At the r²SCAN level, Ga$_{2}$RhHf$_{6}$ (P$\bar{6}$2m) shows an absorption cross section per unit volume of a small sphere in water from 400 to 700 nm of 13 μm²/μm³ and an absorption cross section per unit volume of a small sphere in water from 700 to 1350 nm of 5.8 μm²/μm³.
According to r²SCAN, In$_{2}$BaSi$_{2}$ (Cmcm) has an absorption cross section per unit volume of a small sphere in water from 400 to 700 nm of 8.9 μm²/μm³ and an absorption cross section per unit volume of a small sphere in water from 700 to 1350 nm of 3.0 μm²/μm³.
According to r²SCAN, Ga$_{2}$Zn$_{5}$Y (Immm) has an absorption cross section per unit volume of a small sphere in water from 400 to 700 nm of 10 μm²/μm³ and an absorption cross section per unit volume of a small sphere in water from 700 to 1350 nm of 4.1 μm²/μm³.
According to r²SCAN, LiO$_{8}$ (R$\bar{3}$m) has an absorption cross section per unit volume of a small sphere in water from 400 to 700 nm of 7.4 μm²/μm³ and an absorption cross section per unit volume of a small sphere in water from 700 to 1350 nm of 18 μm²/μm³.
At the r²SCAN level, ZnAgSrBa (F$\bar{4}$3m) shows an absorption cross section per unit volume of a small sphere in water from 400 to 700 nm of 31 μm²/μm³ and an absorption cross section per unit volume of a small sphere in water from 700 to 1350 nm of 11 μm²/μm³.
According to r²SCAN, Au7Zn3 (C2/m) has an absorption cross section per unit volume of a small sphere in water from 400 to 700 nm of 24 μm²/μm³ and an absorption cross section per unit volume of a small sphere in water from 700 to 1350 nm of 1.5 μm²/μm³.
At the r²SCAN level, Ca2AgAu7 (P-4m2) shows an absorption cross section per unit volume of a small sphere in water from 400 to 700 nm of 27 μm²/μm³ and an absorption cross section per unit volume of a small sphere in water from 700 to 1350 nm of 6.2 μm²/μm³.
At the r²SCAN level, CuZr$_{4}$As (P4/mcc) shows an absorption cross section per unit volume of a small sphere in water from 400 to 700 nm of 17 μm²/μm³ and an absorption cross section per unit volume of a small sphere in water from 700 to 1350 nm of 4.8 μm²/μm³.
According to r²SCAN, SnGeP2 (Ima2) has an absorption cross section per unit volume of a small sphere in water from 400 to 700 nm of 8.5 μm²/μm³ and an absorption cross section per unit volume of a small sphere in water from 700 to 1350 nm of 4.1 μm²/μm³.
At the r2SCAN+rVV10 level, GaSr$_{2}$SbP (P2$_{1}$/m) shows an absorption cross section per unit volume of a small sphere in water from 400 to 700 nm of 11 μm²/μm³ and an absorption cross section per unit volume of a small sphere in water from 700 to 1350 nm of 4.9 μm²/μm³.
According to r²SCAN, CoMgY$_{2}$C (P4/mmm) has an absorption cross section per unit volume of a small sphere in water from 400 to 700 nm of 16 μm²/μm³ and an absorption cross section per unit volume of a small sphere in water from 700 to 1350 nm of 7.2 μm²/μm³.
According to r²SCAN, Au$_{4}$La$_{3}$Sr (P4/mmm) has an absorption cross section per unit volume of a small sphere in water from 400 to 700 nm of 37 μm²/μm³ and an absorption cross section per unit volume of a small sphere in water from 700 to 1350 nm of 7.2 μm²/μm³.